Relaxed structures from a DFT study of an O vacancy near the interface of amorphous SiO2 on β-Ga2O3(010)

They can include metastable forms and reference structures, such as a clean host or a free molecule. Learned potentials proposed many of the starting structures, and made any amorphous part.

A periodic cell (Ga64O175Si40, charge -1, net moment 1 μB), relaxed in HSE06:
279
Lattice="12.2476 0 0 -2.7362 11.2917 0 0 0 24.9266" pbc="T T T"
O 1.213 3.14 0.111
O 8.723 5.113 0.318
O 9.942 2.717 0.442
Ga 6.739 5.267 0.528
Ga 9.779 6.701 0.486
Ga 0.131 4.497 0.626
O 7.892 10.55 0.562
Ga 4.098 0.905 0.681
O 6.144 1.301 0.82
O 5.426 4.141 0.772
O 4.793 7.134 0.834
O 8.44 8.072 0.784
O 3.919 9.63 0.761
Ga 2.811 6.297 0.944
O 2.179 0.636 1.007
O 0.556 8.806 0.989
Ga 5.517 10.328 1.003
Ga -2.241 11.246 1.008
O 0.926 6.032 1.082
O -1.567 6.809 2.081
Ga 4.47 3.856 2.223
O -0.786 4.075 2.224
Ga 0.412 7.438 2.212
Ga 2.838 9.477 2.182
O -2.216 9.813 2.222
O -0.011 1.207 2.322
O 3.781 2.142 2.28
O 6.991 5.954 2.314
Ga 7.081 1.525 2.41
Ga 1.901 1.764 2.445
O 7.851 3.198 2.413
Ga 9.732 3.345 2.431
O 3.183 5.143 2.418
Ga 5.695 7.264 2.43
O 2.43 7.65 2.45
O 6.382 9.002 2.361
O 1.79 10.953 2.369
O 8.369 0.197 2.486
Ga 8.308 9.098 2.5
Ga 7.231 4.588 3.726
Ga 9.845 6.544 3.717
Ga -1.06 9.928 3.706
Ga 11.28 0.893 3.825
O 1.513 2.967 3.819
O 5.431 3.993 3.837
Ga 0.259 4.297 3.751
O 9.229 4.789 3.797
O 0.033 8.477 3.787
O 3.993 9.611 3.768
O 2.282 0.39 3.887
Ga 4.309 0.667 3.905
O 6.12 1.294 3.937
O 10.017 2.216 3.883
O 0.87 6.021 3.903
Ga 2.881 6.306 3.896
O 4.75 6.938 3.935
O 8.601 7.895 3.874
Ga 5.797 10.239 3.924
O 7.849 10.453 3.913
O 3.748 2.006 5.246
Ga 1.853 1.746 5.314
O -0.689 4.002 5.313
O -1.467 6.7 5.302
Ga 0.379 7.309 5.33
Ga 3.049 9.31 5.29
O -2.036 9.71 5.31
O 0.025 1.082 5.379
O 7.744 3.148 5.413
Ga 9.708 3.416 5.37
Ga 4.404 3.731 5.362
O 3.176 5.103 5.405
O 7.021 5.681 5.351
Ga 5.793 7.039 5.435
O 2.367 7.584 5.395
O 6.37 8.83 5.383
Ga 8.365 9.1 5.385
O 1.779 10.649 5.353
O 8.313 0.054 5.461
Ga 7.085 1.42 5.474
O 9.997 2.165 6.834
Ga 0.354 4.193 6.805
Ga 7.203 4.453 6.844
O 9.224 4.693 6.845
Ga 9.786 6.47 6.829
O 8.604 7.879 6.843
Ga 11.249 0.844 6.876
O 1.595 2.831 6.862
O 0.909 5.953 6.901
Ga 2.926 6.255 6.922
O 0.109 8.429 6.899
O 3.993 9.483 6.874
Ga -1.065 9.828 6.86
Ga 5.806 10.098 6.894
O 7.851 10.391 6.904
O 2.442 0.256 7.009
O 6.016 1.133 6.969
O 5.358 3.869 6.959
O 4.798 6.815 6.956
Ga 4.391 0.091 7.088
Ga 1.868 1.635 8.316
Ga 9.744 3.307 8.309
O -0.66 3.92 8.31
Ga 8.342 9.057 8.336
Ga 2.79 9.445 8.345
O 8.284 0.013 8.423
O 0.042 0.945 8.402
O 7.721 3.032 8.351
O 7.086 5.638 8.381
O -1.49 6.604 8.398
Ga 0.369 7.195 8.41
O 2.341 7.582 8.405
O 6.334 8.79 8.4
O -2.047 9.612 8.412
Ga 7.014 1.331 8.495
O 3.155 5.072 8.451
Ga 5.818 6.977 8.489
Ga 4.435 3.754 8.594
O 3.775 1.958 8.677
O 8.513 7.771 9.75
O 10.111 2.066 9.823
O 1.418 2.722 9.845
Ga 0.282 4.157 9.839
O 9.314 4.531 9.75
Ga 5.737 10.07 9.819
Ga 11.271 0.702 9.919
Ga 7.353 4.333 9.857
O 0.894 5.872 9.935
Ga 2.895 6.317 9.924
Ga 9.704 6.357 9.879
O 3.857 9.607 9.892
O 7.814 10.321 9.888
O 2.365 0.144 10.032
O 4.792 6.869 9.992
O -0.042 8.207 10.009
Ga -1.063 9.68 9.962
O 5.991 1.114 10.058
O 5.511 4.091 10.077
Ga 4.168 0.852 10.245
O 7.852 3.064 11.211
Ga 1.692 1.668 11.332
Ga 9.718 3.167 11.272
O 3.464 5.062 11.324
Ga 5.297 5.709 11.343
O 2.38 7.549 11.315
Ga 8.104 8.748 11.262
O -0.681 3.829 11.421
O 7.233 5.683 11.392
O 9.914 9.553 11.395
O 8.151 0.094 11.481
O 6.262 9.117 11.463
Ga 3.04 9.216 11.514
O 0.05 0.779 11.607
Ga 7.009 1.529 11.586
O 3.509 1.907 11.629
Ga 0.589 7.157 11.62
O 9.842 6.159 11.687
O 1.615 10.43 11.827
Ga 3.337 3.601 12.287
Si 8.406 6.239 12.459
Si 5.54 10.133 12.547
Si -2.254 10.725 12.506
O 1.55 3.198 12.599
O -0.019 8.513 12.7
Si 0.208 4.171 12.79
O 0.534 5.709 12.778
O 8.114 7.772 12.797
O 9.789 2.296 12.874
O 4.121 9.544 12.934
O -0.727 11.05 12.911
O 5.895 1.577 12.982
Si 0.547 9.96 12.997
O 5.09 6.24 13.107
O 9.027 10.409 13.713
O 4.547 3.773 13.774
O 8.515 5.318 13.781
O 6.427 10.591 13.794
O -0.482 3.517 14.087
Si 5.701 2.567 14.19
Si 10.47 2.554 14.29
Si 4.547 5.426 14.338
O 7.03 3.345 14.549
O 1.059 10 14.53
Si 7.767 10.859 14.641
O 3 5.583 14.815
O 10.773 1.115 14.987
Si 8.264 4.283 14.982
O 9.52 3.356 15.309
O 5.087 1.816 15.452
O 5.522 5.505 15.588
O 1.286 7.521 15.628
Si 1.252 9.139 15.881
O 7.666 9.955 15.955
Si 2.325 6.353 16.091
O 7.931 5.015 16.371
O 7.071 7.44 16.433
O 2.666 9.573 16.525
O 5.174 9.245 16.603
Si 6.641 5.922 16.672
O 3.585 7.121 16.768
Si 6.74 8.958 16.819
Si 4.648 2.024 16.978
O 0.147 9.512 16.997
O 3.127 1.504 17.069
O 1.636 5.282 17.117
Si 3.806 8.669 17.206
O 4.736 3.586 17.402
O 5.598 1.195 17.984
O 6.123 5.624 18.176
O 0.83 1.877 18.308
O 10.552 2.128 18.366
O 6.979 9.117 18.385
Si 2.354 1.41 18.484
O 7.998 2.008 18.512
O 8.808 10.963 18.469
Si -0.01 9.693 18.603
Si 5.293 4.354 18.733
Si 1.104 5.48 18.665
O -0.504 5.384 18.753
O 3.699 8.647 18.821
Si 11.755 1.214 18.918
O 1.605 6.972 18.971
O -1.184 8.687 19.02
O -0.425 11.19 18.992
Si 6.544 1.758 19.177
Si 9.291 2.668 19.212
O 9.417 4.269 19.312
Si 7.861 9.994 19.377
O 3.125 2.362 19.52
O 1.324 9.434 19.475
O 6.109 3.265 19.603
O 4.113 4.829 19.712
Si 2.366 8.211 19.651
O 1.628 4.456 19.81
Si 10.556 5.28 19.852
O 9.796 6.676 20.024
Si 10.123 8.226 20.231
Si 3.015 3.778 20.31
O 8.731 9.002 20.268
O 6.473 0.744 20.41
O 6.93 10.86 20.362
O 11.688 1.175 20.548
O 9.3 2.128 20.735
Si 10.2 0.867 21.201
O 2.689 7.787 21.156
O -1.036 4.915 21.297
O -1.405 8.543 21.63
Si 5.755 0.383 21.827
O 4.264 0.984 21.811
O 3.263 3.443 21.864
O 3.182 10.098 22.071
Si 2.913 8.583 22.551
O 10.102 0.617 22.737
Si 11.094 4.235 22.748
Si 3.463 2.045 22.768
O -0.198 2.939 22.779
O 1.935 1.5 22.935
O 9.528 3.812 22.931
O 6.579 1.125 22.983
O 4.218 7.872 23.225
Si -1.845 8.68 23.166
O 8.866 9.283 23.337
O 1.587 8.431 23.456
Si 0.786 2.166 23.814
O 10.35 7.245 23.834
O -0.809 9.664 23.899
O 6.479 6.41 24.014
O -0.9 4.992 24.149
O 4.09 2.221 24.207
O 7.545 3.051 24.346
Si 5.377 7.546 24.281
Si 7.066 1.501 24.428
Si 9.004 3.705 24.435
O 6.292 8.966 24.385
O 1.534 10.799 24.441
O -0.124 0.956 24.465
Ga 10.235 0.961 24.483
Si 0.739 9.435 24.462
Si 7.903 9.151 24.601
O 8.392 0.57 24.783

A periodic cell (Ga128O351Si80, charge +2), relaxed in HSE06:
559
Lattice="9.5114 11.2917 0 -14.9839 11.2917 0 0 0 24.9266" pbc="T T T"
O 1.216 3.112 0.144
O -1.54 14.374 0.2
O -3.499 5.152 0.344
O -2.309 2.758 0.442
O -5.047 14.054 0.445
O -6.234 16.445 0.362
Ga -5.517 5.137 0.506
Ga -2.476 6.758 0.478
O -4.632 10.521 0.537
O 7.609 10.521 0.533
Ga -8.265 16.408 0.535
Ga -5.23 18.059 0.492
Ga 0.22 4.558 0.577
Ga 1.378 12.201 0.635
Ga -2.527 15.858 0.568
Ga -10.872 12.212 0.679
O -7.654 7.057 0.779
O 4.601 7.058 0.812
O -3.847 8.096 0.782
O -8.245 9.636 0.821
O 3.995 9.634 0.805
O -8.872 12.672 0.839
O 3.375 12.672 0.816
O -9.744 15.496 0.79
O 2.527 15.496 0.751
O -6.602 19.388 0.789
O 1.129 6.11 0.917
O -1.62 17.408 0.907
O 0.503 8.805 0.974
Ga -6.667 10.417 0.996
Ga 5.571 10.419 0.973
Ga -14.399 11.239 1.011
Ga -2.149 11.204 0.993
O -12.761 11.972 1.037
O -0.517 11.956 0.989
O -2.22 20.09 0.974
Ga 2.886 6.429 1.231
Ga 0.136 17.742 1.206
O -1.508 6.835 2.056
O -4.263 18.143 2.066
O -0.719 4.16 2.179
Ga 0.404 7.478 2.207
Ga -9.337 9.577 2.233
Ga 2.908 9.569 2.223
O -2.236 9.81 2.205
O -3.493 15.477 2.158
Ga -2.345 18.773 2.214
O -4.992 21.113 2.204
O 0.005 1.202 2.318
O -5.322 5.939 2.259
O 1.783 10.978 2.311
O -2.745 12.482 2.279
Ga -0.891 13.147 2.349
O 1.02 13.456 2.334
Ga -10.533 15.144 2.314
Ga 1.713 15.159 2.263
O -8.07 17.214 2.293
Ga -2.493 3.43 2.378
Ga -6.596 7.245 2.387
Ga 5.655 7.237 2.427
O -5.908 8.962 2.379
O 6.317 8.965 2.387
O -10.458 10.98 2.368
Ga -7.894 12.856 2.417
Ga 4.35 12.87 2.395
O -11.209 13.441 2.391
O -7.158 14.547 2.392
O 5.104 14.552 2.377
Ga -5.254 14.731 2.379
O 3.18 5.18 2.54
O -9.819 7.749 2.505
O 2.428 7.745 2.509
Ga -3.979 9.094 2.492
O -6.623 11.517 2.521
O 5.599 11.514 2.502
Ga -13.102 13.088 2.472
O 0.431 16.473 2.498
Ga -6.736 20.403 2.489
Ga 0.276 4.33 3.743
Ga -5.005 4.628 3.717
O -3.005 4.85 3.74
Ga -2.358 6.591 3.709
Ga -1.079 9.983 3.711
Ga -3.763 12.2 3.749
Ga -2.495 15.664 3.71
Ga -5.125 17.891 3.705
Ga -3.843 21.259 3.716
Ga -1.023 0.913 3.779
O -2.232 2.284 3.819
O 0.032 8.538 3.787
O -8.283 9.666 3.847
Ga 1.535 12.026 3.791
O -4.955 13.585 3.814
O -1.246 14.327 3.754
O 2.685 15.334 3.841
Ga -7.753 15.909 3.757
O -5.761 16.146 3.754
O -1.887 17.4 3.833
O -2.721 19.831 3.789
O 1.527 2.999 3.855
O 0.877 6.078 3.868
O -7.52 6.968 3.924
O -3.625 7.914 3.869
O 3.92 9.687 3.856
Ga -6.462 10.236 3.942
Ga 5.749 10.237 3.922
O -4.416 10.457 3.878
O 7.806 10.464 3.883
O -12.713 11.714 3.906
O -0.474 11.753 3.86
Ga -10.683 11.994 3.891
O -8.867 12.623 3.941
O 3.352 12.654 3.913
O -9.559 15.301 3.893
O -6.404 19.204 3.861
Ga 2.875 6.385 4.02
O 4.729 6.981 3.973
Ga 0.127 17.681 3.987
Ga -1.015 13.099 5.222
O -0.051 1.106 5.339
Ga -2.545 3.452 5.337
O -0.715 4.06 5.278
O -5.237 5.729 5.325
O -1.445 6.744 5.308
Ga 0.375 7.381 5.337
O -2.025 9.741 5.317
O -2.781 12.393 5.309
Ga -13.199 13.017 5.343
O 0.98 13.398 5.284
Ga -5.253 14.74 5.342
O -3.43 15.366 5.266
O -4.218 18.052 5.301
Ga -2.385 18.679 5.34
O -4.813 21.021 5.313
Ga -6.466 7.084 5.43
O -9.908 7.659 5.415
O 2.341 7.667 5.426
O -5.881 8.86 5.39
O 6.329 8.876 5.4
Ga -3.87 9.124 5.388
Ga -9.264 9.414 5.364
Ga 2.91 9.453 5.371
O -10.507 10.759 5.408
O 1.717 10.848 5.376
O 5.593 11.416 5.425
Ga 4.368 12.773 5.429
O -11.218 13.291 5.397
O -7.219 14.485 5.361
O 5.006 14.502 5.353
Ga -10.555 15.035 5.419
Ga 1.674 15.154 5.362
O 0.39 16.451 5.431
O -8.015 17.016 5.389
Ga -6.651 20.409 5.376
O 3.207 5.133 5.457
Ga 5.75 7.095 5.501
O -6.637 11.368 5.469
Ga -7.849 12.738 5.451
Ga 1.464 12.222 6.716
O -2.292 2.197 6.798
O 1.533 2.881 6.833
Ga 0.281 4.215 6.801
Ga -5.03 4.507 6.827
O -3.035 4.724 6.818
Ga -2.461 6.494 6.829
O -3.635 7.902 6.84
O -4.97 13.492 6.803
O -1.218 14.163 6.774
Ga -2.417 15.552 6.782
Ga -7.729 15.737 6.841
O -5.741 16.012 6.805
Ga -5.236 17.804 6.817
Ga -3.797 21.173 6.849
Ga -1.044 0.875 6.851
O 0.895 5.962 6.908
O 0.156 8.476 6.929
O -8.283 9.558 6.922
O 3.957 9.64 6.89
Ga -1.03 9.871 6.863
Ga -6.424 10.119 6.917
Ga 5.818 10.225 6.874
O -4.378 10.404 6.897
O 7.807 10.414 6.905
O -12.691 11.648 6.898
Ga -10.714 11.892 6.939
Ga -3.739 12.15 6.851
O -8.898 12.494 6.945
O 3.309 12.454 6.933
O 2.642 15.214 6.924
O -1.851 17.303 6.885
O -6.454 19.197 6.854
O -2.632 19.773 6.907
Ga 2.873 6.116 7.009
O -7.465 6.857 6.953
O -0.356 11.613 6.958
O -9.591 15.223 6.986
Ga 0.171 17.589 6.969
O 4.755 6.96 7.104
Ga -0.885 13 8.246
Ga -2.544 3.291 8.311
O -0.707 3.922 8.307
Ga -3.885 9.067 8.348
Ga -13.195 12.967 8.285
O 1.041 13.293 8.327
O -7.217 14.33 8.329
O 4.949 14.328 8.334
Ga -5.216 14.601 8.309
O -3.393 15.239 8.297
Ga -6.628 20.41 8.343
O -0.011 0.974 8.366
O -5.159 5.664 8.368
O -1.486 6.62 8.398
Ga 0.36 7.213 8.416
O 2.428 7.428 8.425
O -9.908 7.578 8.417
Ga 3.827 8.596 8.358
O -5.904 8.802 8.402
O 6.146 8.811 8.421
O -2.014 9.631 8.413
O -6.663 11.306 8.436
O 5.525 11.366 8.432
O -2.678 12.26 8.37
O 0.405 16.368 8.446
O -7.767 16.907 8.387
O -4.268 17.932 8.382
Ga -2.399 18.517 8.414
O -4.793 20.912 8.389
O 3.144 4.94 8.48
Ga -6.428 6.995 8.495
Ga -9.292 9.334 8.453
O -10.519 10.702 8.495
Ga -7.926 12.622 8.494
Ga 4.209 12.637 8.517
O -11.222 13.227 8.479
Ga -10.505 14.979 8.613
Ga 1.7 15.064 8.561
Ga -8.974 18.21 8.573
O -2.951 4.53 9.73
O -6.57 19.069 9.725
O -2.166 2.07 9.823
O 1.419 2.713 9.817
Ga 0.251 4.115 9.834
Ga -4.905 4.344 9.845
O -3.717 7.776 9.755
O 7.792 10.363 9.799
O -4.838 13.348 9.807
O -1.27 14.048 9.788
Ga -2.46 15.463 9.833
O -5.637 15.808 9.764
Ga -5.329 17.652 9.85
Ga -0.97 0.736 9.915
O 0.886 5.831 9.922
Ga -2.551 6.345 9.876
O 3.937 9.572 9.907
Ga -6.449 10.101 9.867
Ga 5.822 10.204 9.878
O -4.4 10.324 9.875
Ga -3.676 11.987 9.895
Ga -7.576 15.567 9.888
O -1.845 17.172 9.914
Ga 2.863 6.127 9.976
O -7.465 6.849 9.987
O 4.803 6.838 9.957
O 0.026 8.202 10.006
O -8.305 9.575 9.979
Ga -1.023 9.663 9.957
O -12.72 11.436 9.982
O -0.229 11.383 10.033
Ga -10.784 11.906 10.009
O -8.97 12.469 10.014
O -9.423 15.392 10.05
O 2.771 15.364 10.039
Ga 0.146 17.569 9.962
O -2.81 19.491 10.006
Ga -3.821 20.968 9.95
O 3.177 12.348 10.084
Ga 1.498 11.84 10.67
O -7.097 14.313 11.231
O 5.111 14.35 11.188
Ga -2.527 3.169 11.291
O 3.514 4.971 11.329
O -9.881 7.538 11.317
O 2.414 7.456 11.301
Ga -4.102 8.726 11.295
Ga -13.226 12.873 11.266
Ga -1.029 13.023 11.285
Ga -5.235 14.392 11.296
O 0.748 16.32 11.329
Ga -6.859 19.966 11.325
O -0.659 3.776 11.423
Ga -6.945 5.71 11.353
O -5.015 5.676 11.376
O -2.292 9.535 11.379
O -11.391 13.123 11.409
O -3.4 15.104 11.414
Ga -9.664 16.974 11.356
O -7.732 16.951 11.381
O -5.127 20.842 11.37
O -5.921 9.14 11.502
Ga 3.129 9.079 11.513
O 6.335 9.171 11.493
O -6.829 11.38 11.488
O 5.401 11.386 11.496
O 0.032 0.784 11.574
Ga 0.613 7.078 11.624
Ga -9.18 9.182 11.584
O -2.601 12.056 11.556
Ga -8.01 12.796 11.575
Ga 4.27 12.837 11.59
O -5.143 17.518 11.65
Ga -2.174 18.462 11.622
O -2.398 6.108 11.677
O 0.767 13.203 11.652
O -10.636 10.371 11.797
O 1.678 10.343 11.875
Ga -11.55 14.74 12.229
Ga 0.621 14.898 12.357
O 1.625 3.1 12.548
Si -3.832 6.202 12.463
Si -2.209 10.714 12.487
Si -6.555 17.487 12.471
Si -5.023 22.027 12.479
Si -6.675 10.145 12.579
Si 5.563 10.138 12.583
O -1.177 14.502 12.576
O 0.612 5.619 12.749
O 0.02 8.433 12.696
O -2.82 19.808 12.676
Si 0.288 4.077 12.773
O -4.092 7.736 12.812
O -12.99 11.059 12.838
Si -2.523 15.468 12.791
O -2.207 17.006 12.76
O -2.463 2.297 12.888
O 4.157 9.493 12.932
O -0.678 10.981 12.915
O -5.111 13.518 12.88
O -6.899 18.998 12.853
O -8.082 9.527 12.974
Si -11.723 9.95 12.967
Si 0.554 9.871 13.048
O -9.097 12.822 12.988
O 3.136 12.856 12.97
O -7.148 6.231 13.112
O 5.081 6.215 13.099
O -3.215 10.407 13.659
O -10.408 15.015 13.742
O -6.397 16.511 13.738
O -5.984 21.692 13.683
O -3.748 5.265 13.765
O -5.8 10.636 13.816
O 6.405 10.626 13.835
O 1.851 15.057 13.797
O -0.407 3.435 14.068
O -3.196 14.816 14.093
Si -9.259 13.812 14.202
Si 2.986 13.829 14.213
Si -1.743 2.537 14.296
Si -4.461 13.812 14.309
Si -10.435 16.666 14.326
Si 1.836 16.721 14.361
O 1.09 9.932 14.55
O -11.22 9.991 14.497
O -7.922 14.589 14.53
Si -4.44 10.852 14.648
O 4.338 14.565 14.568
Si 7.772 10.851 14.663
O 3.01 5.531 14.815
O 0.275 16.848 14.797
O -1.458 1.101 15.003
Si -3.959 4.25 14.995
O -4.12 12.386 15.012
Si -6.689 15.52 14.976
O -2.667 3.372 15.31
O -5.441 14.588 15.315
O -9.88 13.082 15.466
O 2.357 13.065 15.454
O -6.693 5.514 15.598
O 1.3 7.464 15.638
O -9.441 16.737 15.561
O -1.456 18.797 15.577
Si -11.012 9.122 15.848
Si 1.262 9.074 15.914
O -4.542 9.912 15.933
O 7.682 9.916 15.951
Si 2.347 6.3 16.099
Si -0.423 17.632 16.061
O -7.031 16.284 16.341
O -4.298 4.99 16.374
O -7.917 18.696 16.415
O -5.13 7.424 16.509
O -7.071 9.197 16.495
O 2.669 9.524 16.547
O -9.592 9.561 16.472
O 5.184 9.216 16.597
Si -5.577 5.905 16.702
O -8.674 7.107 16.731
Si -8.334 17.173 16.655
O 3.61 7.077 16.763
Si 6.75 8.921 16.814
Si -5.51 8.953 16.8
O -12.122 9.484 16.964
O 0.132 9.464 16.992
Si -10.334 13.289 16.991
Si 1.915 13.282 16.984
O 1.658 5.232 17.125
Si -8.439 8.661 17.14
O -11.858 12.777 17.067
O 0.389 12.775 17.059
O -1.115 16.567 17.088
Si 3.826 8.625 17.208
O 2.017 14.846 17.399
O -10.249 14.851 17.411
O 2.858 12.448 17.991
O -9.387 12.461 18.001
O -6.104 5.58 18.195
O -8.848 16.878 18.16
O 0.821 1.875 18.311
O -1.912 13.158 18.304
O -1.708 2.111 18.38
O 6.988 9.084 18.379
O -5.374 9.215 18.364
O -4.436 13.415 18.379
O 8.803 10.95 18.47
O -3.442 10.955 18.5
Si -12.642 12.685 18.476
Si -0.392 12.679 18.47
O -6.986 13.291 18.524
O 5.254 13.282 18.53
Si -12.271 9.68 18.569
Si -0.029 9.668 18.595
Si -1.631 16.771 18.639
O -0.501 5.36 18.743
Si 1.108 5.45 18.66
Si -9.686 15.622 18.737
Si 2.562 15.608 18.741
O -3.239 16.692 18.742
O 3.71 8.609 18.823
O -8.535 8.656 18.759
Si -0.498 1.201 18.919
Si -3.232 12.503 18.929
O -1.109 18.256 18.948
O 1.603 6.949 18.956
O -1.2 8.666 19.027
O -12.707 11.168 18.967
O -0.442 11.167 18.974
O -3.905 19.949 19.032
Si -2.965 2.653 19.229
Si -8.439 13.031 19.186
Si 3.8 13.012 19.186
Si -5.696 13.964 19.218
O -2.829 4.255 19.338
O -5.563 15.567 19.314
O -10.913 9.45 19.409
O 1.319 9.421 19.45
Si -4.423 9.991 19.374
Si 7.862 9.97 19.37
O -11.865 13.622 19.527
O 0.383 13.625 19.513
Si -9.872 8.232 19.584
Si 2.355 8.196 19.623
O -8.878 14.536 19.619
O 3.353 14.512 19.627
O -10.867 16.095 19.722
O 1.377 16.091 19.713
O 1.629 4.439 19.818
O -1.112 15.736 19.779
Si -1.669 5.25 19.86
Si -4.407 16.558 19.855
O -2.403 6.646 20.107
O -5.14 17.954 20.121
Si -2.154 8.217 20.229
O -3.587 8.912 20.2
Si 3.013 3.751 20.305
Si 0.264 15.046 20.286
Si -4.847 19.519 20.251
O -6.254 20.267 20.264
O 6.928 10.831 20.361
O -5.307 10.852 20.405
O -8.51 12.02 20.429
O 3.724 11.991 20.419
O -0.565 1.16 20.554
O -3.295 12.484 20.564
O -5.689 13.43 20.747
O 6.553 13.399 20.754
O 2.65 7.81 21.145
O -9.572 7.865 21.11
Si 7.459 12.133 21.194
Si -4.784 12.171 21.208
O -0.978 4.847 21.284
O -3.72 16.125 21.273
O -1.475 8.643 21.629
O -4.155 19.909 21.655
Si -9.22 11.694 21.85
Si 3.01 11.669 21.84
O -10.735 12.239 21.839
O 1.501 12.234 21.823
O -11.747 14.705 21.87
O 0.479 14.705 21.852
O -9.011 10.131 22.179
O 3.207 10.102 22.165
Si -9.385 8.605 22.526
Si 2.85 8.577 22.545
Si -1.126 4.23 22.749
O -4.898 11.934 22.75
O 7.359 11.876 22.736
Si -3.862 15.521 22.745
Si -11.539 13.316 22.771
Si 0.701 13.317 22.751
O -0.246 2.882 22.855
O -2.709 3.857 22.943
O -2.97 14.184 22.876
O -8.433 12.534 22.98
O 3.804 12.506 22.968
O -13.062 12.757 22.978
O -0.818 12.761 22.984
O -5.446 15.157 22.952
O -8.168 7.757 23.234
Si -1.901 8.737 23.164
Si -4.614 20.03 23.18
O 4.072 7.746 23.263
O 1.51 8.427 23.439
O -10.721 8.454 23.427
O -3.439 9.33 23.366
O -6.157 20.617 23.374
O -1.93 7.288 23.817
O -4.652 18.587 23.845
Si 0.773 2.123 23.856
O -0.874 9.714 23.939
Si -1.965 13.403 23.874
O -3.594 21.02 23.947
O -5.869 6.298 24.035
O -0.828 5.04 24.118
O -3.55 16.344 24.1
O -8.612 17.575 24.065
Si 5.293 7.444 24.241
Si -6.953 7.452 24.216
O -10.904 13.513 24.212
O 1.344 13.518 24.188
O -6.028 8.829 24.3
O 6.222 8.823 24.295
Si -3.234 3.757 24.438
O 1.534 10.777 24.436
Si -7.967 12.898 24.433
Si 4.282 12.894 24.41
O -7.487 14.476 24.403
O 4.767 14.466 24.376
Si -5.974 15.055 24.445
O -0.144 0.897 24.517
Si 0.692 9.441 24.45
Si -11.54 9.453 24.458
O -10.7 10.789 24.476
O -2.882 12.171 24.509
Ga -4.779 12.277 24.48
Ga 7.472 12.272 24.459
Si -4.453 9.125 24.575
Si -7.187 20.417 24.571
O -6.643 11.987 24.798
O 5.608 11.984 24.776
